Computed values

Compound  Symmetry  Functional  Zero-frequency electronic refractive index  High-frequency dielectric constant  Real refractive index (589 nm)  Birefringence in the long-wavelength limit  Double refraction for 589 nm light  E_onset (direct absorption, α = 1/μm) [eV]
VSe2 (vanadium diselenide)  R3m, no. 160  r2SCAN+rVV10 shifted to the HSE06 gap  3.89  15.1  3.99  0.796  0.115  0.89